First-principles data

Q: What does transition-state theory on HSE06-D3(BJ)//r2SCAN+rVV10 give for the reaction Hf(NEtMe)4 → HfC12H32N4(H)* (in which the surface's O-H bond parts, with what it took from the surface in brackets; Hf(NEtMe)4 = tetrakis(ethylmethylamido)hafnium) at a full inhibitor layer of butylphosphonic acid (bound by BuPO3H2 + OH* → PC4H10O3* + H2O; 3.3 per nm²) on amorphous HfO<sub>2</sub> surface with an OH density of 6.7 nm⁻² (1.19 nm² surface unit cell, gas-phase pressure of 10 Pa) (remark: not checked against measurements; an unconfirmed saddle; one patch of a glass that a learned potential made; the product can fall back, so it assumes a further step that takes 1 s; with estimated vibrations)?
A: The log10 of the net turnover frequency in s⁻¹ at 150 °C, neglecting competing reactions is -20.1, the log10 of the net turnover frequency in s⁻¹ at 250 °C, neglecting competing reactions is -19.8 and the log10 of the net turnover frequency in s⁻¹ at 350 °C, neglecting competing reactions is -19.5.

Q: What does transition-state theory on optB88-vdW//r2SCAN+rVV10 give for RuO4 adsorbed on a full inhibitor layer of octylphosphonic acid (bound by OctPO3H2 → PC8H18O3* + ½ H2; 5.0 per nm²) on bare TiN(100) (1.78 nm² cell) (remark: not checked against measurements; its electronic state is in doubt; with estimated vibrations)?
A: The Arrhenius activation energy for molecular desorption (250 °C) is 4.25 eV, the log10(k<sub>des</sub>/s⁻¹) for molecular desorption at 150 °C is -32.9, the log10(k<sub>des</sub>/s⁻¹) for molecular desorption at 250 °C is -23.2 and the log10(k<sub>des</sub>/s⁻¹) for molecular desorption at 350 °C is -16.6.

Task: estimate the transition-state theory on rev-vdW-DF2//r2SCAN+rVV10 result for the reaction Mo(PhEt)2 → Mo(PhEt)* + PhEt (Mo(PhEt)2 = bis(ethylbenzene)molybdenum) on (101) face of α-cristobalite (SiO<sub>2</sub>) bearing 4.9 single silanol groups per square nanometer (1.63 nm² surface unit cell, gas-phase pressure of 10 Pa) (remark: this method missed its lab check on sticking probabilities; a lower path may exist; the adsorbed product is no minimum; the products lie above the transition state).
Answer: log10 of the net turnover frequency in s⁻¹ at 150 °C, neglecting competing reactions -23.9, log10 of the net turnover frequency in s⁻¹ at 250 °C, neglecting competing reactions -18.6, log10 of the net turnover frequency in s⁻¹ at 350 °C, neglecting competing reactions -15.2 and log10 of the net turnover frequency in s⁻¹ at 450 °C, neglecting competing reactions -13.0